Computed values

Task: estimate the RPBE//rev-vdW-DF2 result for CH3OH(ads) → CH3O(ads) + H(ads) on Mo(110) at a C6H6 precoverage of 1.7 nm⁻² (A = 1.75 nm²) (remark: any barrier to entering the layer is left out).
Answer: Ea,app (from the gas-phase reactant) 0.44 eV